According to r2SCAN+D3(BJ)-ATM, Sr2HfZrO6 in I4/m, tetragonal has a volume of 14 Å³ per atom.
According to r2SCAN+D3(BJ), 2H delafossite silver aluminate (under biaxial strain of -1.5% in the (11-20) plane) has a theoretical band gap of 2.1 eV. Measurements on unstrained AgAlO2 (orthorhombic β, Pna21) find a band gap of 2.95 eV.
According to OFR2, CaAuAg in Imm2 has a volume of 22 Å³ per atom.
According to rVV10, ZrTiSe2Te2 in P3m1, trigonal has a formation energy of -1.0 eV per atom.
At the PET-MAD-S 1.6 (machine-learned potential) level, Al7P2As3Sb2 in R3m, rhombohedral shows an elastic constant C44 of 33.87 GPa, a Poisson's ratio (Hill average) of 0.260, a Vickers hardness (empirical estimate) of 5.586 GPa, a longitudinal speed of sound in a polycrystal of 5.660 km/s, a transverse speed of sound in a polycrystal of 3.225 km/s and an elastic Debye temperature of 370.1 K.
At the PET-OMat-S (machine-learned potential) level, Mn2Bi in P4/nmm, tetragonal (remark: not the ground state) shows a volume of 19 Å³ per atom.
According to DFT-HSE06, Fr2Ag3Au3S4 in P-1, triclinic (remark: doubtful: it includes the strain energy of another functional's geometry) has a formation energy of -0.5 eV per atom.
According to DFT-PBEsol, Ga2Al5InN8 in Pm, monoclinic has a bulk modulus of 189 GPa.
According to DFT-r2SCAN, GaAl4Sb3As2 in R3m (remark: doubtful: the gap is so narrow that the bands may be inverted) has a hole mass (harmonic mean over directions) of 0.190 m_e.
At the DFT-r2SCAN level, NaGaSeTe in I212121 shows a volume of 30 Å³ per atom.
At the revTPSS level, Ti4MoCu3 in P4mm, tetragonal shows a volume of 14 Å³ per atom.
According to DFT-r2SCAN, YCoAl5 in P4/mmm (on the lattice of ScCoAl5) has a resistivity from phonons at 300 K (in the basal plane) of 6.607 μΩ cm, a resistivity from phonons at 300 K (along c) of 20.73 μΩ cm, an electron-phonon coupling constant λ of 0.174 and an electrons' mean free path at 300 K of 20.97 nm.